Formula; Symmetry; Method; CBM effective mass [m0]
Mg₂In₃AlO₈; R3̄m, rhombohedral; optB88-vdW; 0.27